Calculated properties

r²SCAN predicts that Y5Ir2Ge (I4/mcm) has an ε″ (interband, 0.5 eV) of 66, an ε″ (interband, 0.75 eV) of 43, an ε″ (interband, 1 eV) of 28, an ε″ (interband, 1.25 eV) of 23, an ε″ (interband, 1.5 eV) of 23 and an ε″ (interband, 2 eV) of 19.